When GaIn3Te4 in Pmmm, orthorhombic is calculated with PET-OMAD-S (machine-learned potential), the bulk modulus is 47 GPa.
When CH3Cl in Cmc21 (at 3 GPa) is calculated with rVV10, the volume is 10 Å³/atom.
We ran HSE06 on Ba4O8RuTi in Cmmm, orthorhombic (fixed Sr4TiRuO8 cell) and found that its magnetic moment is 0.1 μB/atom.
We ran rev-vdW-DF2 on CSe in Pnma, orthorhombic (under 0.5 GPa pressure) and found that its median energy of the optical transitions is 3.881 eV.
We ran HSE06 on BaO8Pd4 in R-3m, rhombohedral (remark: doubtful: a missing or small moment may come from starting with too little spin, or none) and found that its density of states within about 0.4 eV of the Fermi level is 0.665 states/eV per atom.
When GeF4 in I-43m is calculated with mBJ, the calculated band gap is 10.0 eV.
We ran PET-OMat-S (machine-learned potential) on Ge4NiPtRu2 in Pm, monoclinic and found that its shear modulus (Hill average) is 59.39 GPa, its Young's modulus (Hill average) is 157.4 GPa, its Poisson's ratio (Hill average) is 0.325, its longitudinal speed of sound in a polycrystal is 4.746 km/s, its transverse speed of sound in a polycrystal is 2.416 km/s and its elastic Debye temperature is 325.2 K.
When 4H-germanium carbide is calculated with PBEsol, the volume is 12 Å³/atom.
When tetragonal perovskite strontium stannate is calculated with HSE06, the onset of strong absorption (10 per μm) is 5.243 eV, the reflectance at 589 nm is 9.477 %, the refractive index at 589 nm is 1.889, the extinction coefficient at 589 nm is 0.000, the refractive index at 193 nm is 2.089 and the extinction coefficient at 193 nm is 0.236.
When Nb4W2PtCu in R-3m is calculated with HISS, the volume is 16 Å³/atom.
We ran LAK on AlGeLiO6Si in P2, monoclinic (under biaxial strain of +1% in the (010) plane) (remark: doubtful: the cell isn't fully relaxed) and found that its hole mass (harmonic mean over directions) is 2.488 m_e, its energy relative to the unstrained cell is 0.996 meV/atom and its mean in-plane stress, positive in tension is 1.143 GPa.
We ran PBEsol on CoRh6Ni in I4/mmm and found that its Poisson's ratio (Hill average) is 0.273, its longitudinal speed of sound in a polycrystal is 6.231 km/s, its transverse speed of sound in a polycrystal is 3.483 km/s and its elastic Debye temperature is 492.9 K.
When FeCo3Ni4 in Immm is calculated with r2SCAN, the magnetic moment is 1.4 μB/atom.
When Ba2CdO6Se in Fm-3m, cubic (fixed Ba2MgSeO6 cell) is calculated with QSGW, the calculated smallest direct gap is 3.385 eV and the median energy of the optical transitions is 12.40 eV.
We ran PBEsol on Ge2PtTi in Pmc21, orthorhombic and found that its longest distance from Ge to its first shell of neighbours is 2.875 Å.
We ran PET-OMat-S (machine-learned potential) on Fe6CoSi7 in P4/mmm and found that its elastic constant C44 is 112.1 GPa, its Poisson's ratio (Hill average) is 0.295, its longitudinal speed of sound in a polycrystal is 7.506 km/s, its transverse speed of sound in a polycrystal is 4.046 km/s and its elastic Debye temperature is 613.8 K.